crystal, symmetry, case, functional, remark, result
gas-phase ion-pair formation e⁻ + NiCl2(SMe2) → NiCl2⁻ + Me2S⁺ + e⁻, -, -, r2SCAN-D4//ωB97X-D3(BJ), not checked against measurements, thermochemical threshold energy at 0 K 6.93 eV
SiOH adsorbed on Mo(321), -, -, rev-vdW-DF2, -, net Bader charge on the adsorbate -0.49 e; work function change on adsorption (one adsorbate per 1.11 nm²) -0.26 eV; highest harmonic wavenumber of the adsorbate 3587 cm-1
"Rh(100) surface carrying 0.9 adsorbed oxygen atoms per nm², with no termination before adsorption", -, 1.15 nm² supercell, r2SCAN+rVV10, its electronic state is in doubt, mean Bader charge before the modification (surface Rh bonded to 1 O of the added atoms) -0.04 e; mean Bader charge after the modification (surface Rh bonded to 1 O of the added atoms) 0.16 e; mean length of the intact back bonds to Rh before the modification (surface Rh bonded to 1 O of the added atoms) 2.650 Å; mean length of the intact back bonds to Rh after the modification (surface Rh bonded to 1 O of the added atoms) 2.668 Å
alpha-quartz silicon(IV) oxide, -, "palladium on the silicon site, under the most favourable growth conditions for the dopant, Δμ_Pd = -0.08 eV and Δμ_Si = -6.86 eV relative to the elemental phases", r2SCAN with HSE06 band edges, not converged with the cell's size; an unsure finite-size correction; not checked against measurements, formation energy with Fermi level at valence band top (charge -3) 20.60 eV; formation energy with Fermi level at valence band top (charge -4) 28.08 eV
amorphous Si₃N₄ surface with 4.3 NH₂ and 4.3 NH groups per nm², -, "C atom (in C5HF6O2, which has no bond to the surface; bonded to O and 2 C; one of 2 alike) of reacted hexafluoroacetylacetone (enol) (split into C5HF6O2 (with no bond to the surface) and H (on N)), adsorbate coverage of 0.86 per nm²", HSE06 ΔSCF on r2SCAN+rVV10 geometries, "not checked against measurements; one small patch, and a learned potential made the glass; the surface is metastable, as it has a lower form; other products may be lower; less sure, as electrons probably drifted into a level that the hole pulls down", "core-level C 1s binding-energy shift (relative to C bonded to O and 2 C in gaseous Hhfac, 1.23, 1.43 and 1.54 Å from its heavy neighbours) -3.33 eV"
fcc Cu Σ9 (221)[1-10] symmetrical tilt grain boundary containing Ta, -, "occupying Cu lattice sites, 5.21 solutes per nm²", r2SCAN, the solute changed the boundary's structure, "shortest Ta-Ta distance 2.53 Å; shortest Ta-Cu distance 2.75 Å; Bader charge of the Ta solute 0.85 e; expansion normal to the boundary, relative to the clean one 0.21 Å"
clean Si-Co-Si trilayer-terminated CoSi₂(111), -, "O atom (in C4CoO4; bonded to C, and to Si of the surface) of reacted Co2(CO)8 (split into 2 × C4CoO4 (on Co and Si)), adsorbate coverage of 0.91 per nm²", r2SCAN ΔSCF on r2SCAN+rVV10 geometries, not checked against measurements; other products may be lower, "core-level O 1s binding-energy shift (relative to O bonded to C in gaseous Co2(CO)8, the mean over its unlike such atoms, after adding the adsorbate-free surface's work function) -2.31 eV; initial-state part of the O 1s shift (relative to O bonded to C in gaseous Co2(CO)8, the mean over its unlike such atoms, after adding the adsorbate-free surface's work function) 0.17 eV; final-state (screening) part of the O 1s shift (relative to O bonded to C in gaseous Co2(CO)8, the mean over its unlike such atoms, after adding the adsorbate-free surface's work function) -2.48 eV"
HfIr3B4, P63/m, r2SCAN structure, PBEsol, -, "product ρλ of resistivity and mean free path (constant mean free path, along a) 30.4 ×10⁻¹⁶ Ω m²; product ρλ of resistivity and mean free path (constant mean free path, along c) 11.6 ×10⁻¹⁶ Ω m²; product ρλ of resistivity and mean free path (constant mean free path, from the conductivity's mean over directions) 19.8 ×10⁻¹⁶ Ω m²"
monoclinic gallium sesquioxide, -, "iron on the gallium site, 4i Wyckoff site, 6 O neighbours, mean distance 2.00 Å", r2SCAN with HSE06 band edges, the carriers may be the host's own; a charge may not be stable; this method missed its lab check on levels, zero phonon line (electron capture at charge +2) 3.38 eV; relaxation energy (electron capture at charge +2) 0.61 eV; mean phonon energy (electron capture at charge +2) 70 meV; lower bound on the Huang Rhys factor (electron capture at charge +2) 8.7; classical barrier to nonradiative capture (electron capture at charge +2) 3.12 eV; emission width at 300 K (electron capture at charge +2) 0.52 eV
amorphous HfO₂ with 6.7 OH/nm², -, "reaction O-H* + Hf(MeCp)2Me2 → O-Hf(MeCp)2Me* + CH4 (Hf(MeCp)2Me2 = dimethylbis(methylcyclopentadienyl)hafnium), 1.19 nm² surface unit cell, gas-phase pressure of 10 Pa", transition-state theory on HSE06-D3(BJ)//r2SCAN+rVV10, "r2SCAN+rVV10 missed its lab check on sticking probabilities; a higher saddle may lie on the way; an approximate top, which may be no true saddle; crowded by its periodic images; one patch of a glass that a learned potential made", Arrhenius activation energy of the reaction from the adsorbed state (250 °C) 1.02 eV; log10 of the rate constant of the reaction from the adsorbed state in s⁻¹ (250 °C) 1.2
amorphous In-Ga-Zn oxide (In:Ga:Zn = 1:1:4), -, "O atom (bonded to 1 In, 1 Ga and 2 Zn at 1.84 to 2.35 Å), defect-free, quenched sample 4", r2SCAN, "such values missed their lab check; a learned potential made the glass; the sign means little, as η is near 1", quadrupole coupling C_Q of ¹⁷O -2.15 MHz; field-gradient asymmetry η 0.98
reaction EtCpH* → (EtCp)* + H* on Si-terminated IrSi(011) (axes b < a < c), -, EtCpH: 1-ethylcyclopentadiene, optB88-vdW//rev-vdW-DF2, not checked against measurements, reaction energy (each species adsorbed separately) 0.32 eV
InGaZnO₄ in a low-density amorphous state at 4.75 g/cm³, -, "Ga atom (neighbours O at 1.88, 1.90 and 1.92 Å; nearest metal Ga at 2.81 Å; 1.78 Å from the defect) with the most spin in its sphere at an O vacancy holding two H (charge +1; as H2; the missing O was bonded to 1 Ga and 2 Zn; nearest metals Ga at 1.8 Å, Zn at 2.6 Å, Zn at 2.8 Å, In at 3.1 Å and Ga at 3.7 Å)", r2SCAN, a learned potential made the glass; the structure isn't a minimum in HSE06; this form is never the stable one in HSE06, net s spin on the atom (in its PAW sphere) 0.152 electrons; net p spin on the atom (in its PAW sphere) 0.118 electrons; net d spin on the atom (in its PAW sphere) 0.005 electrons
zinc-blende GaAs, F-43m, "N on As's site next to a vacancy of Ga, charge -2, spin 1/2, about C1 symmetry, nucleus: As with 3 Ga at 2.43 to 2.47 Å, 3.52 Å from the atom with the most spin", PBEsol on HSE06 geometries, -, quadrupole coupling eQVzz/h of ⁷⁵As 32.7 MHz; net spin on the atom (in its Voronoi cell) 0.172 electrons
*CCHCH₂CCCH₂CHC → *CCHCH₂CCCHCHC + *H over Ir(211), -, -, rev-vdW-DF2, not checked against measurements, reaction energy (each species adsorbed separately) -0.73 eV
"a stack of MoSe2, MoSe2 and WSe2 (bottom to top) in AbA BaB CbC stacking", -, "sites lettered from the bottom, anions in capitals, strained to a common lattice", HSE06 on r2SCAN+rVV10 geometries, not checked against measurements, calculated band gap 1.6 eV